| Crystal | Symmetry | System | Functional | Remark | Result |
|---|---|---|---|---|---|
| rhombohedral Sn₂Ni₃Co₃ | R3m, No. 160 | - | BEEF-vdW | - | volume 13.3 Å^3/atom |
| cubic InCaCl₆ | Fm-3m, No. 225 | - | LDA | - | volume 33.2 Å^3/atom |
| cubic Laves phase Co₂Sc | - | at the lattice parameters of UCo₂ | MACE-MPA-0 (machine-learned potential) | without LO-TO splitting | maximum zone-center phonon frequency (no LO-TO splitting) 287 cm-1 |
| Ti3Ni3GeSi2 | Imm2 | - | HSE06 | - | calculated band gap E_g 0.96 eV |
| tetragonal Mn₅Te₄ | I4/m, No. 87 | without spin polarization | r²SCAN | - | lattice parameter along the a axis 9.274 angstrom; unit-cell parameter c 3.759 angstrom; theoretical density 8.064 g/cm3; mean nearest-neighbour distance 2.523 angstrom |
| tetragonal In₃Mn₂ | P4/m, No. 83 | - | PBEsol | not the ground state | lowest optical phonon frequency at Γ (imaginary shown as negative) 76.26 cm-1 |
| trigonal SnCd₂S₂Te | P3m1, No. 156 | - | PET-MAD-S 1.6 (machine-learned potential) | - | K_0 56 GPa |
| orthorhombic Al₃GaP₂As₂ | Cmm2, No. 35 | - | r²SCAN | - | volume 21.6 Å^3/atom |